Computed values

Compound & Symmetry & Case & Functional & Remark & Result \\
\hline
chalcopyrite magnesium silicon phosphide & - & Mo$_{\mathrm{Si}}$, 1 in 16 & PBEsol+DMFT & - & largest persistent d-electron local moment in the paramagnet 1.692 Bohr magnetons; max. d-shell μ$_{inst}$ 2.269 Bohr magnetons \\
GeNi$_{3}$RuSi$_{3}$ & No. 146 & - & r²SCAN & - & D(E) averaged from about 0.4 eV below to about 0.4 eV above E$_{F}$ 0.314 states/eV per atom \\
CdSn$_{4}$Te$_{5}$ & No. 87 & (100) facet, 9.8 Å film & GGA-PBEsol & - & surface formation energy 0.30 J/m2 \\
CuIr$_{3}$ & No. 12 & neutral C$_{\mathrm{i}}$, 36-atom cell, Ir-rich & GGA-PBEsol & - & energy of formation 1.75 eV \\
S$_{2}$TeZn$_{3}$ & No. 186 & As$_{\mathrm{Te}}$, 1 in 6 & HSE06 & - & calculated E$_{LUMO}$ − E$_{HOMO}$ 0.000 eV \\
InAuAs2 & C2/m & - & GGA-PBEsol & - & D(E) averaged from about 0.2 eV below to about 0.2 eV above E$_{F}$ 0.233 states/eV per atom; average Fermi velocity 9.262 10⁵ m/s; isotropic shear modulus μ (Hill approximation) 30.60 GPa; isotropic Young's modulus in the Voigt–Reuss–Hill (VRH) scheme 79.41 GPa; ν$_{H}$ 0.298; longitudinal wave velocity of the polycrystalline aggregate 3.458 km/s \\
K2TlSbCl6 & R3 & neutral K vacancy (site 2 of 2), 30-atom cell, from the pure elements & r2SCAN+D3(BJ)-ATM & - & energy of formation 4.41 eV \\
MoNTa & No. 129 & (110) facet, 10.8 Å film & HSE12s & - & WF 3.75 eV \\
calcium zirconium oxide & No. 161 & (11$\bar{2}$0) facet, 5.6 Å film & rigid-ion Morse (force field) & - & surface formation energy 1.81 J/m2 \\
Ba$_{2}$Ga$_{3}$Si & No. 187 & Al$_{\mathrm{Si}}$, 1 in 4 & GGA-PBEsol & - & D(E) averaged from about 0.4 eV below to about 0.4 eV above E$_{F}$ 0.579 states/eV per atom \\
SrCaScCuO6 & F-43m & - & MS-PBEl & doubtful: the cell and its end members may not have kept one structure & ΔE$_{mix}$ vs. Fm$\bar{3}$m Sr$_{2}$ScCuO$_{6}$ and Fm$\bar{3}$m Ca$_{2}$ScCuO$_{6}$ 3.245 meV per atom \\
GaInMgO$_{4}$ & No. 74 & neutral V$_{\mathrm{In}}$, 28-atom cell & r²SCAN & - & net μ$_{spin}$ per cell 3 Bohr magnetons; maximum atom-resolved spin moment 0.652 Bohr magnetons \\
L12 MnPt$_{3}$ & - & Nb$_{\mathrm{Mn}}$, 1 in 8 & GGA-PBEsol & - & spin polarization P close to the Fermi level 33.25 %; net μ$_{spin}$ per cell 29.73 Bohr magnetons; maximum atom-resolved spin moment 3.802 Bohr magnetons \\
TaNi2Al5 & I4/mmm & Zr substituting for Ta, 1 in 5 & r2SCAN+rVV10+SOC & - & D(E) averaged from about 0.4 eV below to about 0.4 eV above E$_{F}$ 0.276 states/eV per atom \\
Au$_{2}$In$_{2}$Pd$_{3}$Sn & No. 160 & (11$\bar{2}$0) facet, 4.4 Å film & HSE06 & - & WF 4.48 eV \\
Li4Mg2Sn2SeS7 & P1 & - & SevenNet-0 (machine-learned potential) & - & formation energy -1.04 eV/atom \\
Mo$_{6}$V & No. 166 & (0001) facet, 12.6 Å film & GGA-PBEsol & - & WF 4.09 eV \\
MgPb$_{2}$SSe$_{2}$ & No. 44 & (010) facet, 5.9 Å film & LDA & doubtful: it includes the strain energy of another functional's geometry & surface formation energy 0.31 J/m2 \\
Al$_{5}$Ti & No. 12 & (010) facet, 17.1 Å film & GGA-PBEsol & - & WF 3.98 eV \\
Zr3InC & C2/m & (100) surface, 9.7 Å film & SG4 & doubtful: it includes the strain energy of another functional's geometry & surface formation energy 1.87 J/m2 \\
Be$_{3}$S$_{2}$Se & No. 12 & - & r2SCAN+D3(BJ) & - & formation energy -1.02 eV/atom \\
CHfN$_{4}$Zr$_{4}$ & No. 44 & (010) facet, 4.6 Å film & r²SCAN & - & mean distance to the closest neighbouring atom 2.203 angstrom; slab thickness d between the centres of the outermost atoms 2.572 angstrom; minimum interatomic distance 2.067 angstrom \\
Ca2Cu4ZnGe3 & P-4m2 & - & vdW-DF2 & - & D(E) averaged from about 0.4 eV below to about 0.4 eV above E$_{F}$ 0.414 states/eV per atom \\
2H-tin(IV) sulfide & - & vanadium atom occupying a Sn lattice site, 1 in 9 & r2SCAN+D3(BJ) & doubtful & net μ$_{spin}$ per cell 0.998 Bohr magnetons \\
Rh5Ni & - & (110) film, about 8 Å thick ({100} on the underlying cubic axes), with Pt for the outermost Ni & optB88-vdW & - & WF 5.26 eV \\
Mo$_{2}$S$_{5}$TeW & No. 8 & sheet, 2 layers & rVV10 & - & effective mass of electrons 0.56 m₀ \\
NbRh & No. 123 & - & r²SCAN & - & D(E) averaged from about 0.4 eV below to about 0.4 eV above E$_{F}$ 0.811 states/eV per atom \\
MoTa$_{2}$Zn & No. 123 & neutral Ta$_{\mathrm{Zn}}$, 32-atom cell, from the pure elements & HSE06 & doubtful: it includes the strain energy of another functional's geometry & energy of formation 0.48 eV \\
MgY3Ag4 & P4/mmm & In substituting for Ag, 1 in 16 & PET-OMat-S (machine-learned potential) & - & ΔE$_{sub}$ -0.37 eV \\
copper(II) oxide & No. 131 & - & PBEsol+SOC & - & D(E) averaged from about 0.4 eV below to about 0.4 eV above E$_{F}$ 0.572 states/eV per atom \\
CF$_{2}$N$_{2}$Sr$_{2}$ & No. 164 & - & DD-PBE0 & - & calculated largest energy gap near the Fermi level 6.885 eV; calculated E$_{LUMO}$ − E$_{HOMO}$ 6.885 eV \\
La$_{4}$SbTe$_{7}$ & No. 115 & Se$_{\mathrm{Te}}$ (site 2 of 5), 1 in 14 & r²SCAN & doubtful & D(E) averaged from about 0.4 eV below to about 0.4 eV above E$_{F}$ 0.173 states/eV per atom \\